Calculated properties

GaF3(01-12) surface with one added formula unit of GaF3, reaction Ga(CH3)* + F* + CH4(g) → Ga(CH3)2* + HF(g) at the added Ga atom (originally bonded to 6 F), lateral cell area of 2.01 nm² | rev-vdW-DF2//r2SCAN+rVV10 (remark: not checked against measurements; a state may be metastable) | reaction energy of ligand uptake: 0.98 eV
fluorinated α-Al2O3(0001), with 10.2 F per nm², reaction Al* + F* + SiBr4(g) → AlBr* + SiFBr3(g) at a top Al atom (originally bonded to 3 F and 3 O), in a rebuilt form of the surface, 1.37 nm² cell | rev-vdW-DF2//r2SCAN+rVV10 (remark: not checked against measurements; the starting site has a lower form; the surface has many rebuilt forms, and lower ones may exist) | reaction energy of ligand uptake: -0.22 eV
HfF4(100) surface with one added formula unit of HfF4, reaction Hf(CH3)2* + F* + CH4(g) → Hf(CH3)3* + HF(g) at the added Hf atom (originally bonded to 6 F), lateral cell area of 1.52 nm² | HSE06-D3(BJ)//r2SCAN+rVV10 (remark: not checked against measurements) | reaction energy of ligand uptake: 2.21 eV
(11-20)-oriented α-AlF3, reaction Al* + pyridine(g) → Al(py)* (py = pyridine) at a top Al atom (originally bonded to 5 F), lateral cell area of 1.39 nm² | rev-vdW-DF2//r2SCAN+rVV10 (remark: not checked against measurements) | reaction energy of ligand uptake: -1.87 eV
α-cristobalite SiO2(101) with 4.9 F per nm², reaction Si* + F* + Hacac(g) → Si(acac)* + HF(g) at a top Si atom (originally bonded to 3 O and 1 F), 1.63 nm² cell | RPBE//r2SCAN+rVV10 (remark: not checked against measurements) | reaction energy of ligand uptake: 1.16 eV
fluorinated anatase TiO2(101), with 10.3 F per nm², reaction Ti(CH3)* + F* + CH4(g) → Ti(CH3)2* + HF(g) at a top Ti atom (originally bonded to 4 O and 2 F), lateral cell area of 1.16 nm² | ωB97M-V//r2SCAN+rVV10 (remark: not checked against measurements; a state may be metastable) | reaction energy of ligand uptake: 2.52 eV
HfF4(100) surface with one added formula unit of HfF4, reaction Hf* + F* + C2H6(g) → Hf(C2H5)* + HF(g) at the added Hf atom (originally bonded to 6 F), lateral cell area of 1.52 nm² | rev-vdW-DF2//r2SCAN+rVV10 (remark: not checked against measurements) | reaction energy of ligand uptake: 2.34 eV
amorphous HfO2 (6.7 F nm⁻²), reaction Hf* + PMe3(g) → Hf(PMe3)* at a top Hf atom (originally bonded to 5 F and 1 O), lateral cell area of 1.19 nm² | ωB97M-V//r2SCAN+rVV10 (remark: not checked against measurements; a state may be metastable; one patch of a glass that a learned potential made; the surface is metastable, as it has a lower form) | reaction energy of ligand uptake: -1.37 eV